dissociation of adsorbed SiH4 into adsorbed SiH3 and adsorbed H on the Si-terminated (011) surface of PtSi (b < a < c setting) precovered with 17.7 Pt per nm², 1.58 nm² cell / RPBE//rev-vdW-DF2 (remark: not checked against measurements; an adsorbed state may be short-lived; it may split as it lands; a bond is so stretched that an adsorbate may be little more than its pieces) / reaction energy with each species adsorbed separately: -1.68 eV